{"compound": "Ba3Te2Se", "space_group": "P-3m1", "method": "r2SCAN+rVV10", "average second-order on-site IFC of Ba atoms [N/m]": 62, "average second-order on-site IFC of Te atoms [N/m]": 58, "average second-order on-site IFC of Se atoms [N/m]": 51}
{"compound": "Ba3Ge6O12N2", "space_group": "P-3", "method": "r²SCAN", "computed Eg [eV]": 3.89}
{"compound": "Sc3As2", "space_group": "Pnma", "method": "r²SCAN", "remark": "without LO-TO splitting", "highest optical phonon frequency at Γ [cm⁻¹]": 285}
{"compound": "PdSeO3", "space_group": "C2/m", "method": "r2SCAN+rVV10 and r2SCAN", "position of the strongest infrared absorption band [cm⁻¹]": 732, "infrared intensity IIR of the strongest IR-active phonon [km/mol]": 647, "total IR intensity [km/mol]": 2038, "highest polar LO phonon frequency [cm⁻¹]": 830}